r2SCAN run on ZrBa6Se8 [Fm-3m] finished: density = 4.631 g/cm³, mean distance to the nearest neighbour = 3.030 Å, lattice constant a = 13.04 Å, mean distance from the Ba site to its 6 nearest neighbours = 3.286 Å
r2SCAN run on cadmium silicon arsenide [P-4m2] finished: density = 5.006 g/cm³, mean distance to the nearest neighbour = 2.457 Å, lattice constant a = 3.957 Å, lattice constant c = 6.150 Å, mean distance from the Si site to its 4 nearest neighbours = 2.405 Å [measured: CdSiAs2 (chalcopyrite, I-42d): density = 5.12 g/cm³ (298 K, X-ray)]